First-principles data

Formula & Symmetry & System & Functional & Remark & Result \\
\hline
the aqueous half-reaction [VF3(H2O)3] + e⁻ ⇌ [VF3(H2O)3]⁻ & - & - & PBE0-D3(BJ)/SMD//B3LYP-D4 with no outer waters and a literature proton hydration energy & the same calculation in ωB97M-V/SMD missed its lab check; the method's mean absolute error on like measurements is 0.38 V & standard reduction potential E° versus the standard hydrogen electrode -1.55 V \\
single Cl-for-O substitution in a low-density model of amorphous InGaZnO$_4$ at 5.24 g/cm³ & - & charge -1, as a chloride ion, with two electrons trapped near it, with Cl bonded to Zn at 2.51 Å, Ga at 2.52 Å & r2SCAN meta-GGA & a learned potential made the glass & ω$_{max}$ of the defect (harmonic, host fixed) 175 cm^-1; q$_{Bader}$ of that Cl -0.69 e \\
Ti$_2$AlN & P6$_3$/mmc & Cu diffusion via vacancies, replacing aluminum, with an aluminum-site vacancy as its partner & optB86b-vdW on r²SCAN geometries & not checked against measurements; activation energies built on it missed their lab check & migration energy in the (001) plane 0.75 eV; highest transition-state energy among the impurity hops, referenced to the ground-state impurity–vacancy complex 0.65 eV \\
amorphous HfO$_2$ with 6.7 OH per nm² plus the O-MoO$_2$Cl* groups left by O-H* + MoO$_2$Cl$_2$ → O-MoO$_2$Cl* + HCl & - & reaction MoO2Cl* + H2 → MoHOCl(OH)*, in-plane cell area 1.19 nm² & rev-vdW-DF2//r²SCAN+rVV10 & not checked against measurements; one patch of a glass that a learned potential made & ΔE, separated reactants → adsorbed products 0.36 eV \\
gas-phase dissociative ionization e⁻ + c-C4H2F6 → C4H2F5 (SMILES F[C]1CC(F)(F)C1(F)F) + F⁺ + 2 e⁻ & - & parent molecule: 1,1,2,2,3,3-hexafluorocyclobutane & B2GP-PLYP-D3(BJ)//ωB97X-D3(BJ) & this method's mean absolute error is over its lab check's limit & thermochemical threshold at 0 K 22.33 eV \\
hydrogenated amorphous silicon carbon nitride (SiCN:H) with 39 at.% H (model composition Si$_{36}$N$_{22}$C$_{28}$H$_{54}$) & - & one NO molecule & r²SCAN+rVV10 & not checked against measurements; the glass is a bond-switching model; the search can miss sites where the gas takes an electron or reacts & solution energy E$_{sol}$ at the lowest-energy site (gas-phase reference, negative = bound, median over 5 simulation cells) -0.30 eV; zero-point-corrected solution energy at the lowest-energy site (gas-phase reference, negative when bound, median over 5 cells) -0.28 eV \\
one Re atom on free-standing pristine monolayer 1T-HfS2 & - & - & RPBE on r²SCAN+rVV10 geometries & the same calculation in r2SCAN+rVV10 missed its lab check; may not be converged; a second code binds it more weakly & binding energy at the most stable site, relative to the free atom (positive = bound) 3.30 eV; transition-state energy for penetration relative to the free atom -1.64 eV \\
0.25 ML O(fcc)/Ir(111)-(2×2) & - & C atom (bonded to 2 H, C and S) of intact adsorbed EtSH, coverage 0.98 × 10¹⁴ cm⁻² & r²SCAN on r²SCAN+rVV10 geometries & - & Bader atomic charge q(C) in the electronic ground state -0.10 e; atoms-in-molecules (AIM) charge on C with the core vacancy present and its charge counted -1.10 e; extra electrons in the adsorbate's Bader volumes with the core hole relative to the ground state (overestimate of charge transfer) 0.50 \\
diamond cubic silicon & Fd$\bar{3}$m & Pt interstitial defect ($\mathrm{Pt_{i}}$), most stable geometry for each charge state & DD-r²SCAN & - & Ω$_{rel}$ at q = 0 13.9 Å^3; slope of the defect formation energy versus biaxial strain in the (001) plane (tensile positive) for charge state 0 -108 meV/%; strain derivative of the defect formation energy for uniaxial stress along [110] (tensile strain positive), charge state 0, minimum over defect orientations -53 meV/%; strain derivative of the defect formation energy for uniaxial stress along [110] (tensile strain positive), charge state 0, maximum over defect orientations -48 meV/% \\
gas-phase reaction Co(MeCp)(chd) + NH3 → Co(NH2)(chd) + MeCpH & - & chd: 1,3-cyclohexadiene & r²SCAN-D4//PBE0-D3(BJ) & not checked against measurements; a ground state's spin is unsure & 298 K reaction enthalpy 208.5 kJ/mol \\
Si3Ge (P-4m2) with Te on 12.5% of the Ge sites (1.5×10²¹ cm⁻³) & - & ordered alloy, periodic array of neutral dopants, at the undoped r2SCAN lattice, no spin-orbit coupling & LAK on r²SCAN geometries & not checked against measurements; the Fermi level is uncertain; the sampled k-points may miss some valleys & Fermi level position above the CBM 0.841 eV \\
GaN with 16.7% cation-site Y doping in the layered-hexagonal (h-BN-type) phase, layers held planar & - & zero stress, one Ga$_{40}$Y$_8$N$_{48}$ special quasirandom structure (SQS) & DFT (PBEsol) & not checked against measurements & a lattice parameter 3.426 angstrom; cell parameter c 4.729 angstrom \\
Te-doped GaAs (F-43m, 8.1×10²⁰ cm⁻³, 3.7% of As sites substituted) & - & periodically doped with neutral impurities, r2SCAN cell parameters from before doping, excluding SOC & TASK on r²SCAN geometries & the same calculation in HSE06 missed its lab check & calculated E$_g$(doped) − E$_g$(undoped), taken between host-like band edges 0.026 eV \\
H added to a threefold-coordinated Si atom (bonded to three O) near the interface of SiO$_2$ with the polar surfaces of 4H-SiC & - & 4.6 Å into a-SiO$_2$ from interface 1, SiO$_2$/4H-SiC(0001) (Si face) & HSE06 hybrid DFT & one site in one model; shallow levels aren't counted; a lower structure may be missing & energetically favoured defect charge q throughout the energy gap of 4H-SiC 0.00 e \\
hydrolysis of the Sn–O bond in the SnO$_2$ cluster model Sn(OH)$_3$-OSn(OH)$_3$ by H2O in aqueous solution & - & extra explicit H2O: 2, medium: pure water, reaction: hydrolysis & r²SCAN-D4/SMD//B3LYP-D4 & this method missed its lab check; rough, as its top isn't a saddle; the metal has fewer neighbors than in many solids, so may react far more easily than its film; the metal may hold too few waters; ωB97M-V's barriers on metals are below measured ones; forms with a further bridge, which can be much lower, were left out & Gibbs free energy barrier at 25 °C (largest rise from the reactants or any preceding minimum) 41.0 kJ/mol; per-bond log10 TST rate (rate in s⁻¹) in water alone at T = 25 °C 5.6 \\
Sr2Pd & Pnma & r2SCAN structure, axes b < a < c & DFT (PBEsol) & - & Fermi velocity averaged over the Fermi surface 3.95 ×10⁵ m/s \\
*AlH(CH$_3$)Cl → *AlH(CH$_3$) + *Cl on the Al/Ni-terminated NiAl(110) facet & - & - & harmonic transition-state theory on RPBE//rev-vdW-DF2 & - & log₁₀ of the forward rate constant k$_f$ (s⁻¹) at 200 °C 6.3; log₁₀ of the forward rate constant k$_f$ (s⁻¹) at 300 °C 7.4; log₁₀ of the forward rate constant k$_f$ (s⁻¹) at 400 °C 8.3; common logarithm of the rate constant of the back reaction in s⁻¹ per site, at 300 °C and unit coverages 11.3; log10 of the reaction probability per gas-surface collision at 300 °C -0.3 \\
gaseous LaCl3(AsH3) & - & - & PBE0-D3(BJ) & - & dipole moment of the molecule, μ 1.27 D; energy of the highest occupied molecular orbital -8.59 eV; calculated HOMO-LUMO energy gap 6.89 eV; E$_{ZPE}$ 69.6 kJ/mol; S°(298 K) 445 J/(mol K); harmonic wavenumber of the most intense infrared absorption 315 cm^-1 \\
decomposition of adsorbed Ti(NH$_2$)(HF)F$_2$ to adsorbed Ti(NH$_2$)F$_2$ and adsorbed HF on N/Ti-terminated TiN(100) & - & - & r²SCAN+rVV10//rev-vdW-DF2 & the same calculation in rev-vdW-DF2 missed its lab check; freeing the products takes more than this barrier; a reactant or product has no intact minimum & activation energy from the adsorbed reactant 0.23 eV \\
Co + Mo system (two neutral atoms in free space) & - & lowest state found, referenced to the free atoms & scalar-relativistic PBE0 & not checked against measurements & potential energy of interaction with the atoms 2 Å apart -0.143 eV \\
Ga-doped polar orthorhombic Hf$_{0.5}$Zr$_{0.5}$O$_2$ (Pca2₁) with Ga on 6.25% of cation sites and charge-compensating vacancies on 1.56% of O sites & - & (111) film, 0% biaxial strain, one Hf$_{15}$Zr$_{15}$Ga$_2$O$_{63}$ SQS & DFT (PBEsol) & not checked against measurements & calculated band-gap energy (counting any defect levels) 3.57 eV \\
[Mg(OH)$_2$(H$_2$O)$_4$] in aqueous solution & - & six-coordinate, distorted octahedral, singlet spin state & ωB97M-V/SMD//B3LYP-D4 with no outer waters & - & Mg–hydroxido Wiberg BO 0.14; Mg–O$_w$ Wiberg bond index (min) 0.07; max. WBI(Mg–OH2) 0.08 \\
niobium (Nb) & Im$\bar{3}$m & unsupported (110) film with a thickness of 0.94 nm, made, decomposed using atomic-sphere projections, conduction along [1$\bar{1}$$\bar{1}$] at 300 K, film of 4 atomic planes & r2SCAN meta-GGA & - & layer-resolved ballistic conductance fraction (layer 1 from the top) 29.2 %; layer-resolved ballistic conductance fraction (layer 2 from the top) 20.8 % \\
NH$_3$ on beta-Si$_3$N$_4$ (0001) having 6.0 NH$_2$/nm² plus 6.0 NH/nm² & - & molecular adsorbate, areal density 0.67 nm⁻² & ωB97M-V//r²SCAN+rVV10 & not checked against measurements & adsorption energy, negative when adsorption is favourable -0.27 eV \\
GaN (wurtzite), Ca content 16.7% and Hf content 16.7% of cation sites & - & σ = 0, Ga$_{32}$Ca$_8$Hf$_8$N$_{48}$ SQS (one configuration), homogeneous P reversal, wurtzite → h-BN-like → inverted wurtzite & r²SCAN+rVV10 & this method missed its lab check; real films switch at far lower fields & intrinsic coercive field from the maximum slope of the switching path, forward 22.2 MV/cm; intrinsic coercive field from the maximum slope of the switching path, backward 22.5 MV/cm \\
CNH(ads) → NH(ads) + C(ads) on Ru(10$\bar{1}$1) & - & - & r²SCAN+rVV10//rev-vdW-DF2 & the same calculation in rev-vdW-DF2 missed its lab check & activation energy from the adsorbed reactant 0.84 eV \\
substitutional O at the Co site 0.7 Å below the Si-terminated CoSi$_2$(111) surface & - & O shifts off the site during geometry optimization & rev-vdW-DF2 & this method missed its lab check on pure metals; the thin clean slab is slightly more stable with its upper planes slid & substitution energy E$_{sub}$ with μ_O = E(H$_2$O) − E(H$_2$) in the gas phase and μ_Co from FM bulk Co 1.20 eV; energy of the impurity at this site relative to the same kind of site 3.8 Å deep (negative means more stable here) -0.75 eV \\
the gas-phase dissociative electron attachment e⁻ + Ta(CF3)F4 → Ta(CF3)F3⁻ + F & - & - & PBE0-D3(BJ)//ωB97X-D3(BJ) & not checked against measurements & thermochemical threshold at 0 K 4.08 eV \\
the gas-phase reaction [ZnHEt]2 → 2 ZnHEt & - & - & CCSD(T)//PBE0-D3(BJ) & not checked against measurements & dissociation enthalpy ΔH at 298 K 48.7 kJ/mol \\
pristine GaN(10$\bar{1}$0) & - & ordered monolayer of the thiol C8H18S (R-SH → RS* + H*, R = octyl, H* on a surface anion) & BEEF-vdW on rev-vdW-DF2 geometries & not checked against measurements; a small difference, which magnifies errors & differential reaction energy per molecule from 2.43 to 3.04 molecules/nm² (negative = favorable) -2.7 eV; differential reaction energy per molecule from 3.04 to 4.06 molecules/nm² (negative = favorable) -2.9 eV \\
the gas-phase dissociative electron attachment e⁻ + C2F5 → CF3CF + F⁻ & - & parent molecule: pentafluoroethyl radical & CCSD(T)//ωB97X-D3(BJ) & not checked against measurements & thermochemical threshold at 0 K 1.35 eV \\
cubic gallium arsenide & - & Co interstitial defect ($\mathrm{Co_{i}}$), optimal growth conditions for doping, Co at 0 eV on a chemical-potential scale where the pure element is 0 & r²SCAN with HSE06 band edges & a lower state may be missing; not checked against measurements & defect formation energy of the +1 charge state for E$_F$ at the valence band edge 1.22 eV; defect formation energy of the -1 charge state for E$_F$ at the valence band edge 4.20 eV; energy of defect formation with the Fermi level at the gap centre 1.90 eV \\